Calculated properties

## amorphous InGaZnO_x (In/Ga/Zn molar ratio 4/1/1), Ga atom (neighbours O at 1.82, 1.86 and 1.86 Å; H at 1.65 Å; nearest metal In at 3.14 Å; 1.65 Å from the defect) at an O vacancy holding one H (charge +1; as H on metal; the missing O was bonded to 2 In, 1 Ga and 1 Zn; nearest metals Ga at 1.9 Å, In at 2.3 Å, Zn at 2.5 Å, In at 2.7 Å and In at 3.9 Å)
LAK on r2SCAN geometries results
remark: such values missed their lab check; a learned potential made the glass
⁷¹Ga quadrupolar coupling constant C_Q: -11.4 MHz
quadrupolar asymmetry: 0.67

## amorphous InGaZnO_x (In/Ga/Zn molar ratio 3/1/2), Ga atom (bonded to 4 O; 3.84 Å from the defect) at an O vacancy (charge +2; the missing O was bonded to 4 In; nearest metals In at 2.3 Å, In at 2.4 Å, In at 2.5 Å, In at 2.6 Å and Ga at 3.5 Å)
r2SCAN meta-GGA results
remark: such values missed their lab check; a learned potential made the glass
⁷¹Ga quadrupolar coupling constant C_Q: 16.6 MHz
quadrupolar asymmetry: 0.27

## amorphous Ga2O3 (a-Ga2O3), Ga atom (bonded to 6 O at 1.84 to 2.18 Å), defect-free, melt-quenched sample 7
LAK on r2SCAN geometries results
remark: such values missed their lab check; a learned potential made the glass
⁷¹Ga quadrupolar coupling constant C_Q: -22.9 MHz

## amorphous Ga-Zn-O with Ga:Zn = 1:2, Ga atom (bonded to 4 O; 2.66 Å from the defect) at interstitial H (charge -1; as a hydroxyl; nearest metals Ga at 2.5 Å, Zn at 2.6 Å, Ga at 2.7 Å, Zn at 2.7 Å and Zn at 2.7 Å)
LAK on r2SCAN geometries results
remark: such values missed their lab check; a learned potential made the glass; metals trap two of the electrons, and in HSE06 such forms are almost never as stable as charge +1; the sign means little, as η is near 1
⁷¹Ga quadrupolar coupling constant C_Q: 13.3 MHz

## amorphous In-Ga-O with In:Ga = 1:1, Ga atom (bonded to 4 O; 3.06 Å from the defect) at interstitial H (charge -1; as a hydroxyl; nearest metals Ga at 2.3 Å, Ga at 2.6 Å, In at 2.6 Å, In at 2.9 Å and Ga at 3.1 Å)
r2SCAN meta-GGA results
remark: such values missed their lab check; a learned potential made the glass; metals trap two of the electrons, and in HSE06 such forms are almost never as stable as charge +1; includes a lasting rearrangement of the glass
⁷¹Ga quadrupolar coupling constant C_Q: 18.1 MHz
quadrupolar asymmetry: 0.85

## amorphous Ga-Zn-O with Ga:Zn = 5:1, Ga atom (with a share of the trapped electrons; neighbours O at 1.89, 1.90 and 1.93 Å; nearest metal Ga at 2.63 Å; 1.65 Å from the defect) at an O vacancy (charge 0; the missing O was bonded to 3 Ga; nearest metals Ga at 1.6 Å, Ga at 1.7 Å, Ga at 2.3 Å, Ga at 3.2 Å and Ga at 3.3 Å)
HSE06 on r2SCAN geometries results
remark: such values missed their lab check; a learned potential made the glass; includes a lasting rearrangement of the glass
⁷¹Ga quadrupolar coupling constant C_Q: -19.7 MHz
quadrupolar asymmetry: 0.42

## amorphous In-Ga-Zn oxide (In:Ga:Zn = 2:3:1), Ga atom (neighbours O at 1.83, 1.85 and 1.96 Å; H at 1.59 Å; nearest metal Ga at 2.86 Å; 1.59 Å from the defect) at an O vacancy holding two H (charge +2; as one H on metal and a hydroxyl; the missing O was bonded to 1 In and 2 Ga; nearest metals Ga at 1.8 Å, In at 2.2 Å, Ga at 2.5 Å, Ga at 3.4 Å and Ga at 3.8 Å)
HSE06 on r2SCAN geometries results
remark: such values missed their lab check; a learned potential made the glass; the sign means little, as η is near 1
⁷¹Ga quadrupolar coupling constant C_Q: -24.6 MHz
quadrupolar asymmetry: 0.98

## amorphous Ga-Zn-O with Ga:Zn = 2:1, Ga atom (bonded to 4 O; 3.72 Å from the defect) at interstitial H (charge +1; as a hydroxyl; nearest metals Zn at 2.4 Å, Zn at 2.5 Å, Ga at 2.6 Å, Zn at 2.7 Å and Ga at 3.0 Å)
r2SCAN meta-GGA results
remark: such values missed their lab check; a learned potential made the glass; includes a lasting rearrangement of the glass
⁷¹Ga quadrupolar coupling constant C_Q: -20.4 MHz
quadrupolar asymmetry: 0.56

## amorphous InGaZnO_x (In/Ga/Zn molar ratio 1/4/1), Ga atom (bonded to 4 O; 3.16 Å from the defect) at an O vacancy (charge 0; the missing O was bonded to 2 Ga; nearest metals Ga at 1.7 Å, Ga at 1.7 Å, Zn at 2.7 Å, Ga at 2.9 Å and Zn at 3.1 Å)
HSE06 on r2SCAN geometries results
remark: such values missed their lab check; a learned potential made the glass
⁷¹Ga quadrupolar coupling constant C_Q: -23.0 MHz

## amorphous In-Ga-O with In:Ga = 1:2, Ga atom (bonded to 6 O at 1.95 to 2.05 Å), defect-free, melt-quenched sample 4
r2SCAN with semicore states results
remark: such values missed their lab check; a learned potential made the glass
⁷¹Ga quadrupolar coupling constant C_Q: 10.7 MHz

## amorphous Ga-Zn-O with Ga:Zn = 1:1, Ga atom (bonded to 4 O and 1 H; to 4 O without the defect; 1.86 Å from the defect) at an O vacancy holding one H (charge +1; as H on metal; the missing O was bonded to 2 Ga and 1 Zn; nearest metals Ga at 1.8 Å, Ga at 1.9 Å, Zn at 2.6 Å, Zn at 2.9 Å and Ga at 3.3 Å)
LAK on r2SCAN geometries results
remark: such values missed their lab check; a learned potential made the glass
⁷¹Ga quadrupolar coupling constant C_Q: -22.2 MHz

## amorphous In-Ga-O with In:Ga = 1:5, Ga atom (bonded to 4 O; 3.59 Å from the defect) at an O vacancy holding one H (charge +1; as H on metal; the missing O was bonded to 1 In and 2 Ga; nearest metals Ga at 1.7 Å, In at 2.2 Å, Ga at 2.8 Å, Ga at 3.0 Å and Ga at 3.3 Å)
HSE06 on r2SCAN geometries results
remark: such values missed their lab check; a learned potential made the glass; includes a lasting rearrangement of the glass
⁷¹Ga quadrupolar coupling constant C_Q: -10.1 MHz

## amorphous InGaZnO_x (In/Ga/Zn molar ratio 1/3/6), Ga atom (bonded to 5 O; 3.46 Å from the defect) at an O vacancy holding one H (charge +1; as H on metal; the missing O was bonded to 1 In, 1 Ga and 2 Zn; nearest metals Zn at 1.9 Å, Zn at 2.0 Å, Ga at 2.4 Å, In at 2.4 Å and Zn at 2.9 Å)
r2SCAN meta-GGA results
remark: such values missed their lab check; a learned potential made the glass
⁷¹Ga quadrupolar coupling constant C_Q: -26.2 MHz
quadrupolar asymmetry: 0.63

## amorphous InGaZnO_x (In/Ga/Zn molar ratio 2/1/3), Ga atom (bonded to 4 O at 1.84 to 1.90 Å), defect-free, melt-quenched sample 5
LAK on r2SCAN geometries results
remark: such values missed their lab check; a learned potential made the glass
⁷¹Ga quadrupolar coupling constant C_Q: -12.2 MHz

## amorphous InGaZnO_x (In/Ga/Zn molar ratio 1/2/1), Ga atom (bonded to 5 O; to 4 O without the defect; 3.11 Å from the defect) at interstitial H (charge -1; as a hydroxyl; nearest metals Ga at 2.3 Å, Ga at 2.3 Å, Zn at 2.8 Å, Zn at 3.0 Å and In at 3.0 Å)
LAK on r2SCAN geometries results
remark: such values missed their lab check; a learned potential made the glass; metals trap two of the electrons, and in HSE06 such forms are almost never as stable as charge +1; includes a lasting rearrangement of the glass
⁷¹Ga quadrupolar coupling constant C_Q: -20.0 MHz

## amorphous In-Ga-O with In:Ga = 2:1, Ga atom (neighbours O at 1.86, 1.88, 2.00 and 2.01 Å; H at 1.90 Å; nearest metal In at 3.17 Å; 1.9 Å from the defect) at an O vacancy holding one H (charge +1; as H on metal; the missing O was bonded to 2 In and 1 Ga; nearest metals Ga at 2.0 Å, In at 2.1 Å, In at 2.2 Å, In at 3.4 Å and In at 3.6 Å)
HSE06 on r2SCAN geometries results
remark: such values missed their lab check; a learned potential made the glass; includes a lasting rearrangement of the glass; the sign means little, as η is near 1
⁷¹Ga quadrupolar coupling constant C_Q: 11.5 MHz
quadrupolar asymmetry: 0.94